At the r²SCAN+rVV10 level, Si2SnGe in P31m shows a formation energy from the elements of 0.09 eV atom⁻¹.
At the DFT-PBE level, NiW in P4/mmm, no. 123 (remark: doubtful: it includes the strain energy of another functional's geometry) shows a formation energy from the elements of 0.08 eV atom⁻¹.
At the PBE+D3(BJ) level, TiOBr in Pmmn shows a formation energy from the elements of -2.25 eV atom⁻¹.
In the lab, PtS2 (P-3m1) shows a formation enthalpy of -26.4 kcal/mol, or -0.382 eV/atom (298 K). According to DFT-PBE, PtS2 in Pnnm, no. 58 (remark: doubtful: it includes the strain energy of another functional's geometry) has a formation energy from the elements of -0.12 eV atom⁻¹.
According to DFT-r2SCAN, Al2GaSb3 in P3m1, no. 156 (remark: doubtful: it includes the strain energy of another functional's geometry) has a formation energy from the elements of -0.25 eV atom⁻¹.
At the PET-OMat-S+D3(BJ) (machine-learned potential) level, ordered MoS1.75Se0.25 in Cm, no. 8 shows a formation energy from the elements of -0.97 eV atom⁻¹.
At the r²SCAN+rVV10 level, a sheet of 1T-CrTe2 (1-layer slab) (remark: doubtful: it includes the strain energy of another functional's geometry) shows a formation energy from the elements of -0.24 eV atom⁻¹.
According to PET-OMAD-S (machine-learned potential), MoTiN2 in P-6m2, no. 187 has a formation energy from the elements of -1.18 eV atom⁻¹.
At the DFT-PBE level, ordered Sn0.5Si0.25Ge0.25O2 in Cmmm, no. 65 shows a formation energy from the elements of -1.76 eV atom⁻¹.
At the LAK level, IrTiO3 in R3c, no. 161 (remark: doubtful: it includes the strain energy of another functional's geometry) shows a formation energy from the elements of -1.93 eV atom⁻¹.
At the DFT-PBEsol level, AlInCaO4 in R3m, no. 160 shows a formation energy from the elements of -2.45 eV atom⁻¹.
According to PET-OMat-S+D3(BJ) (machine-learned potential), BiSbSeTe2 in C2/m, no. 12 has a formation energy from the elements of -0.25 eV atom⁻¹.
According to PBEsol+D3(BJ), a sheet of In4TeSe2S in Pm (1 layer) has a formation energy from the elements of -0.33 eV atom⁻¹.
At the PET-OMAD-S (machine-learned potential) level, ScAlN2 in P4/mmm shows a formation energy from the elements of -1.57 eV atom⁻¹.
According to DFT-PBEsol, ZnMn2S3 in Immm, no. 71 (remark: not the ground state) has a formation energy from the elements of -0.47 eV atom⁻¹.
According to DFT-PBEsol, Ta2Ba4O9 in P6_3/m, no. 176 has a formation energy from the elements of -3.03 eV atom⁻¹.
According to PBEsol+D3(BJ), a sheet of As4S3Se3 in Cm (1 layer) (remark: doubtful: it includes the strain energy of another functional's geometry) has a formation energy from the elements of -0.03 eV atom⁻¹.
According to DFT-PBEsol, SnZrSe2Te2 in Pm, no. 6 (remark: doubtful: it includes the strain energy of another functional's geometry) has a formation energy from the elements of -0.63 eV atom⁻¹.
According to DFT-PBEsol, ordered Si0.75Ge0.25O2 in P3m1, no. 156 has a formation energy from the elements of -2.54 eV atom⁻¹.
According to DFT (LDA), MgSnZn4O6 in Cm has a formation energy from the elements of -1.91 eV atom⁻¹.
According to DFT-PBEsol, ordered BaZr0.5Ti0.5O3 in P4/mmm, no. 123 has a formation energy from the elements of -3.29 eV atom⁻¹.
According to PBEsol+D3, Bi4Sb4Se6TeS5 in Pm (remark: doubtful: it includes the strain energy of another functional's geometry) has a formation energy from the elements of -0.31 eV atom⁻¹.
At the DFT (LDA) level, a sheet of In2Ga2Te3Se (remark: doubtful: it includes the strain energy of another functional's geometry) shows a formation energy from the elements of -0.28 eV atom⁻¹.
At the DFT-PBE level, ordered In0.5Al0.5GaO3 in R3, no. 146 shows a formation energy from the elements of -2.02 eV atom⁻¹.
At the r²SCAN+rVV10 level, ordered Mg0.25Zn0.125Cd0.625O in Cm, no. 8 (remark: doubtful: it includes the strain energy of another functional's geometry) shows a formation energy from the elements of -1.69 eV atom⁻¹.
At the SevenNet-l3i5 (machine-learned potential) level, ordered LaAl0.5Ga0.5O3 in R-3, no. 148 shows a formation energy from the elements of -2.99 eV atom⁻¹.
At the AM05 level, NbSiC2 in P3m1 (remark: doubtful: it includes the strain energy of another functional's geometry) shows a formation energy from the elements of 0.05 eV atom⁻¹.
At the DFT-r2SCAN level, ordered Al0.5In1.5O3 in R3, no. 146 (remark: doubtful: it includes the strain energy of another functional's geometry) shows a formation energy from the elements of -2.18 eV atom⁻¹.
At the DFT-PBE level, ordered Hf0.5Zr0.5Ge0.5Si0.5O4 in Pm, no. 6 shows a formation energy from the elements of -2.68 eV atom⁻¹.
Measurements on GaPO4 (trigonal, P3121) find a formation enthalpy of -1413 kJ/mol, or -2.441 eV/atom. According to WC, GaPO4 in C222_1, no. 20 (remark: doubtful: it includes the strain energy of another functional's geometry) has a formation energy from the elements of -2.16 eV atom⁻¹.
At the PET-OMAD-S (machine-learned potential) level, Ge2SiC in R3m, no. 160 shows a formation energy from the elements of 0.48 eV atom⁻¹.
Experiment gives BN (hexagonal, P63/mmc) a formation enthalpy of -254.4 kJ/mol (298 K). At the SCAN level, BN in P-6m2, no. 187 (remark: doubtful: it includes the strain energy of another functional's geometry) shows a formation energy from the elements of -1.45 eV atom⁻¹.